formula, system, functional, remark, "O 1s binding energy (referenced to the vacuum level of the adsorbate-free surface, calibrated to one measured line) [eV]", O 1s BE shift from the substrate signal [eV]
"silanol-terminated SiO₂ (α-cristobalite, (101) face) with 4.9 single ≡Si–OH sites per nm²", "O atom (in C6H15O6Si; bonded to 2 O) of the adsorbed product of the step O-Si(OEt)3* + O3 → O-Si(OEt)2(OCHMe-OOOH)* (earlier: Si(OEt)4 binds at O-H and loses OEt as EtOH), adsorption density 0.61 nm⁻²", PBEsol ΔSCF on r²SCAN+rVV10 geometries, "its lab check passed, but had no case like this; the product may have lower forms; less sure, as electrons probably drifted into a level that the hole pulls down", 540.98, 3.04